Calculated properties

PBEsol ΔSCF on r2SCAN+rVV10 geometries gives a surface Zr atom (bonded to 6 O, and to Br of the adsorbate; 1.1 Å below the adsorbate-free surface's top heavy atom) beside intact adsorbed HBr on bare monoclinic-phase ZrO2 (-111) substrate (adsorbed at a surface density of 0.75 × 10¹⁴ per cm²) (remark: its lab check passed, but had no case like this; at best metastable, as a reacted form is lower; less sure for a transition metal in a compound) a Zr 3d5/2 core-level shift with respect to the substrate line of 0.17 eV.